DFT results

PET-OMAD-S+D3(BJ) (machine-learned potential) gives Al3PAs2 [P6_3mc] an average volume per atom of 21.4 Å³/atom.
PET-OMat-S (machine-learned potential) predicts that intermetallic HfTiZnIn [P4mm] has a formation enthalpy of -0.16 eV/atom.
r2SCAN meta-GGA predicts that intermetallic CaMgLi [I4mm] has a ρ_ph(300 K) in the ab plane of 14.17 μΩ-cm, a c-axis electron-phonon resistivity at 300 K of 14.56 μΩ-cm, a dimensionless electron–phonon coupling λ_el-ph of 0.310 and an electron mean free path at 300 K of 11.06 nm.
r2SCAN meta-GGA gives fluorite-type CoSi2 [Fm-3m] (+3% biaxial strain in the (110) plane) a resistivity ρ at 300 K of 12.5 μΩ-cm. Experimentally, unstrained CoSi2 (Fm-3m) has a resistivity of 15 μΩ cm (single crystal, 298 K, high residual resistivity from defects).
HSE06+D3(BJ) predicts that Si2Sb2TeSe5 [P1] (at 1 gigapascals) has an average volume per atom of 25.0 Å³/atom.
HSE06 hybrid DFT gives Sc3Ni2Zn [P4/mmm] (+1.2% biaxial strain in the (100) plane) a minimum optical phonon frequency ω_min at the Γ point (imaginary modes negative) of 89.91 1/cm.
WC predicts that BaY [Cmmm] has a formation enthalpy of 0.24 eV/atom.
r2SCAN meta-GGA gives the tantalum niobium silicide TaNbSi [Fmmm] a length of lattice vector a of 5.073 Å, a lattice parameter b of 8.736 Å, a unit-cell edge length c of 8.748 Å, a crystal density of 10.35 g/cm³ and a mean nearest-neighbor separation of 2.604 Å.
MACE-MPA-0 (machine-learned potential) predicts that intermetallic BaCu2 [P6/mmm] has a formation enthalpy of -0.02 eV/atom.
r2SCAN meta-GGA predicts that YTl2BiSe4 [P2/m] has an electron band mass of 0.23 m₀.
r2SCAN meta-GGA gives half-Heusler TiIrSb [F-43m] a modulus of rigidity (Hill average) of 71.74 GPa, an isotropic Young's modulus in the Voigt–Reuss–Hill (VRH) scheme of 189.1 GPa, an elastic modulus C11 of 259.3 GPa, an elastic modulus C12 of 129.6 GPa, an elastic modulus C44 of 76.73 GPa and a highest Γ-point phonon frequency of the simulation cell of 285.4 1/cm.
rev-vdW-DF2 gives Ag2Pd2AuSn [P1] an average volume per atom of 17.0 Å³/atom.
SCAN gives the scandium aluminum nitride ScAlN2 [P-4m2] ((001) plane strained biaxially by -1%) a theoretical smallest direct gap of 3.363 eV.
HSE06 hybrid DFT predicts that fluorite-type PtIn2 ((111) plane strained biaxially by +2.4%) (remark: doubtful) has a strain energy of 12.79 meV/atom.
r2SCAN meta-GGA gives Sn4Ge7Si [P3m1] ((0001) plane strained biaxially by -2%) an average volume per atom of 25.7 Å³/atom.
HSE06 hybrid DFT gives the magnesium zinc rhodium nitride MgZnRh2N2 [P4/mmm] a density of states within about 0.2 eV of the Fermi energy of 0.462 states/eV per atom, a modulus of rigidity (Hill average) of 64.74 GPa, an isotropic Young's modulus in the Voigt–Reuss–Hill (VRH) scheme of 171.7 GPa, an elastic modulus C11 of 188.5 GPa, an elastic modulus C12 of 79.05 GPa and an elastic modulus C13 of 152.5 GPa.
r2SCAN meta-GGA predicts that zinc-blende CdTe (uniaxial [001] strain of +1%) has a crystal density of 5.641 g/cm³, a mean nearest-neighbor separation of 2.842 Å, a shortest Te–X distance (X in the first shell) of 2.842 Å, a maximum first-shell bond length around tellurium of 2.842 Å and a mean strain normal to the load axis of -0.404 %. When unstrained CdTe (cubic, F-43m) is measured, the density is 5.85 g/cm³.
PET-OMat-S+D3(BJ) (machine-learned potential) gives NaKInGaF6 [F-43m] an average volume per atom of 14.8 Å³/atom.
HSE06 hybrid DFT predicts that WNbZrSnS8 [P-1] has an average volume per atom of 22.4 Å³/atom.
HSE06 hybrid DFT gives intermetallic La2AuCu [P4/mmm] an average volume per atom of 26.1 Å³/atom.
HSE06 hybrid DFT gives Pb2LaTaO6 [R-3] (remark: without LO-TO splitting) a top zone-centre optical mode of 775 1/cm.
HSE06+BSE predicts that LaFClI [R3m] (remark: doubtful) has an E_b (lowest direct exciton) of 0.915 eV, a lowest bright exciton energy of 3.309 eV and a RI at 589 nm (incl. excitons) of 2.095.
HSE12 predicts that intermetallic CoPt2Cu3 [Cmcm] has a theoretical E_gap of 0.00 eV.
DFT (PBEsol) predicts that the cesium silver mercury selenide CsAgHgSe2 [I-4m2] (remark: without LO-TO splitting) has a top zone-centre optical mode of 154 1/cm.